{"compound": "monoclinic HfO2", "space_group": "P21/c", "system": "Cd on Hf's site, net spin 1 μB at charge -1 and 0 μB at charge -2", "method": "HISS", "remark": "one charge is never the lowest (negative U); such values missed their lab check", "Franck–Condon shift d_FC in charge state -1, from the geometry of charge state -2 [eV]": 1.21, "Huang–Rhys factor in charge state -1, starting from the geometry of charge state -2": 38, "ħΩ (charge -1, -1/-2 configuration coordinate) [meV]": 27, "Franck–Condon shift d_FC in charge state -2, from the geometry of charge state -1 [eV]": 1.44, "Huang–Rhys factor in charge state -2, starting from the geometry of charge state -1": 43, "ħΩ (charge -2, -1/-2 configuration coordinate) [meV]": 29}